HSE run on MgPb2SnS4 [C2/m] finished: volume per atom = 23.9 Å^3/atom
GGA-PBEsol run on TaCoNiAl [P3m1], SL with (m, n) = (3, 3) finished: volume per atom = 12.9 Å^3/atom
GGA-PBEsol run on Cd3MgS4 [R3m] finished: volume per atom = 24.2 Å^3/atom
GGA-PBEsol run on Mg2SnGeO6 [Amm2], SL with (m, n) = (2, 2) finished: volume per atom = 10.0 Å^3/atom
GGA-PBEsol run on CdSnN2 [I-42d] finished: volume per atom = 15.5 Å^3/atom
MACE-MPA-0 (machine-learned potential) run on Zr2Ta2FeCo [P4212], 1 + 1 superlattice finished: volume per atom = 16.9 Å^3/atom
SevenNet-l3i5 (machine-learned potential) run on LaYAl2O6 [P4/mmm], SL with (m, n) = (2, 2) finished: volume per atom = 10.7 Å^3/atom
r²SCAN run on RuN2 [Pnnm] finished: volume per atom = 9.0 Å^3/atom